First-principles data

According to DFT-LDA, a sulfur-on-tellurium substitution in AgCuAl2Te4 (I-4) (site fraction 1/16) has a calculated widest gap near the Fermi level of 0.950 eV and a calculated gap between filled and empty levels of 0.950 eV.
At the TASK level, the neutral molybdenum vacancy (site 2 of 2) in VMo2NbS8 (Cm) (24-atom supercell) (remark: doubtful: the cell, or its vacuum, may be too small for this result) shows a density of states within about 0.4 eV of the Fermi level of 0.335 states/eV per atom.
At the hybrid DFT (HSE06) level, the neutral aluminum vacancy in ScAl2 (Cmmm) (72-atom supercell) shows a density of states within about 0.4 eV of the Fermi level of 0.331 states/eV per atom.
According to hybrid DFT (HSE06), a neutral S vacancy (5-fold site) in Bi2S3 (P-1) (30-atom cell) has a calculated widest gap near the Fermi level of 0.655 eV and a calculated gap between filled and empty levels of 0.655 eV. Experimentally, undoped Bi2S3 (Pnma) has a band gap of 1.3 eV (direct).
According to DFT (PBEsol), the (11-20) facet of La5As4Bi (R-3m) (8.7 Å slab) has an ionization energy of 3.16 eV.
At the hybrid DFT (HSE06) level, Ag2MnSiS4 (I-42m) shows a shear modulus (Hill average) of 19.25 GPa, a Young's modulus (Hill average) of 52.24 GPa, an elastic constant C11 of 77.68 GPa, an elastic constant C12 of 53.97 GPa, an elastic constant C13 of 50.77 GPa and an elastic constant C33 of 80.44 GPa.
According to DFT (r2SCAN), the (1 0 1) facet of MgZrN2 (I41/amd) (8.0 Å slab) has an ionization energy of 4.49 eV.
According to DFT (PBEsol), the (0 1 0) facet of Ir2Al8Ge (C2/m) (21.4 Å slab) has a density of states within about 0.2 eV of the Fermi level of 0.300 states/eV per atom.
According to r2SCAN-L, the (010) surface of CuGe2As3 (Imm2) (5.9 Å film) has a work function of 4.89 eV.
At the DFT (PBEsol) level, the (100) surface of Sc3NiC4 (Immm) (6.8 Å film) shows a surface energy of 2.30 J/m².
According to r2SCAN+rVV10, the neutral magnesium self-interstitial in MgCd2SnO4 (Amm2) (32-atom host supercell, chemical potentials taken from the elemental phases) (remark: doubtful: it includes the strain energy of another functional's geometry) has a formation energy of -0.46 eV.
At the HISS level, Mg2SiO4 (Fddd) shows a calculated smallest direct gap of 7.315 eV. Measurements on Mg2SiO4 (forsterite, Pnma) find a band gap of 8.4 eV (single crystal).